{"compound": "rhombohedral UCe₃Tl₃S₈", "space_group": "R-3m, No. 166", "method": "r2SCAN+rVV10", "field gradient Vzz (Tl) [×10²¹ V/m²]": -6.36, "field gradient's asymmetry (Tl)": 0.17}
{"compound": "orthorhombic Al₃Ba₄Ge", "space_group": "Pmm2, No. 25", "method": "DFT-r2SCAN", "field gradient Vzz (Ge) [×10²¹ V/m²]": -5.44, "field gradient's asymmetry (Ge)": 0.92, "quadrupole coupling size (Ge) [MHz]": 25.8, "highest NQR line (Ge) [MHz]": 3.99}
{"compound": "C14 V₂Zr", "method": "DFT-r2SCAN", "field gradient Vzz (Zr) [×10²¹ V/m²]": -2.20, "field gradient's asymmetry (Zr)": 0.00, "quadrupole coupling size (Zr) [MHz]": 9.35, "highest NQR line (Zr) [MHz]": 2.80}
{"compound": "orthorhombic InK₂CsAs₂", "space_group": "Ibam, No. 72", "method": "r2SCAN+rVV10", "field gradient Vzz (Cs) [×10²¹ V/m²]": -16.2, "field gradient's asymmetry (Cs)": 0.17, "quadrupole coupling size (Cs) [MHz]": 1.35, "highest NQR line (Cs) [MHz]": 0.287, "field gradient Vzz (K) [×10²¹ V/m²]": -3.22, "field gradient's asymmetry (K)": 0.38}
{"compound": "LaWO4F", "space_group": "C2/m", "method": "DFT-r2SCAN", "field gradient Vzz (F) [×10²¹ V/m²]": 1.83, "field gradient's asymmetry (F)": 0.94}
{"compound": "monoclinic RhNi₄Co₃", "space_group": "C2/m, No. 12", "method": "DFT-r2SCAN", "field gradient Vzz (Rh) [×10²¹ V/m²]": 2.74, "field gradient's asymmetry (Rh)": 0.05}
{"compound": "rhombohedral Co₄MgO₈", "space_group": "R3m, No. 160", "method": "r2SCAN+U", "field gradient Vzz (Mg) [×10²¹ V/m²]": -1.46, "field gradient's asymmetry (Mg)": 0.00, "quadrupole coupling size (Mg) [MHz]": 7.04, "highest NQR line (Mg) [MHz]": 2.11}
{"compound": "monoclinic Ca₂SbO₂Se₂", "space_group": "C2/m, No. 12", "method": "DFT-r2SCAN", "field gradient Vzz (Se) [×10²¹ V/m²]": -23.5, "field gradient's asymmetry (Se)": 0.47}
{"compound": "hexagonal Be₄AgSbO₇", "space_group": "P6₃mc, No. 186", "method": "DFT-r2SCAN", "field gradient Vzz (Ag) [×10²¹ V/m²]": 0.058, "field gradient's asymmetry (Ag)": 0.00, "field gradient Vzz (Sb) [×10²¹ V/m²]": -0.24, "field gradient's asymmetry (Sb)": 0.00, "quadrupole coupling size (Sb) [MHz]": 3.15, "highest NQR line (Sb) [MHz]": 0.945}
{"compound": "tetragonal CoFe₄Cr", "space_group": "P4/mmm, No. 123", "method": "DFT-r2SCAN", "field gradient Vzz (Cr) [×10²¹ V/m²]": 3.41, "field gradient's asymmetry (Cr)": 0.00, "quadrupole coupling size (Cr) [MHz]": 12.4, "highest NQR line (Cr) [MHz]": 6.18, "field gradient Vzz (Co) [×10²¹ V/m²]": -0.02}
{"compound": "cubic WMg₃O₆", "space_group": "Pa-3, No. 205", "method": "DFT-r2SCAN", "field gradient Vzz (Mg) [×10²¹ V/m²]": 3.07, "field gradient's asymmetry (Mg)": 0.48, "quadrupole coupling size (Mg) [MHz]": 14.8, "highest NQR line (Mg) [MHz]": 4.26, "field gradient Vzz (W) [×10²¹ V/m²]": 10.4, "field gradient's asymmetry (W)": 0.00}
{"compound": "rhombohedral NbInF₆", "space_group": "R-3, No. 148", "method": "DFT-r2SCAN", "field gradient Vzz (In) [×10²¹ V/m²]": -2.57, "field gradient's asymmetry (In)": 0.00, "quadrupole coupling size (In) [MHz]": 48.0, "highest NQR line (In) [MHz]": 8.00, "field gradient Vzz (Nb) [×10²¹ V/m²]": -1.57, "field gradient's asymmetry (Nb)": 0.00}
{"compound": "monoclinic ordered La₃PtSe₁.₅S₀.₅", "space_group": "C2/m, No. 12", "method": "r2SCAN+rVV10", "field gradient Vzz (S) [×10²¹ V/m²]": 1.09, "field gradient's asymmetry (S)": 0.05, "quadrupole coupling size (S) [MHz]": 1.83, "highest NQR line (S) [MHz]": 0.917}
{"compound": "Ca2Rh3Al9", "space_group": "Cmcm", "method": "DFT-r2SCAN", "field gradient Vzz (Ca) [×10²¹ V/m²]": -0.51, "field gradient's asymmetry (Ca)": 0.91, "quadrupole coupling size (Ca) [MHz]": 0.506, "highest NQR line (Ca) [MHz]": 0.099}
{"compound": "orthorhombic Ga₂YLaO₆", "space_group": "Pmc2₁, No. 26", "method": "DFT-r2SCAN", "field gradient Vzz (La) [×10²¹ V/m²]": -12.1, "field gradient's asymmetry (La)": 0.74, "quadrupole coupling size (La) [MHz]": 60.3, "highest NQR line (La) [MHz]": 12.2, "field gradient Vzz (Y) [×10²¹ V/m²]": -6.46, "field gradient's asymmetry (Y)": 0.13}
{"compound": "cubic Sn₂La₆ON", "space_group": "Fm-3m, No. 225", "method": "r2SCAN+rVV10", "field gradient Vzz (La) [×10²¹ V/m²]": -19.7, "field gradient's asymmetry (La)": 0.00, "quadrupole coupling size (La) [MHz]": 98.2, "highest NQR line (La) [MHz]": 21.0, "field gradient Vzz (Sn) [×10²¹ V/m²]": 0.00, "field gradient Vzz (O) [×10²¹ V/m²]": 0.00}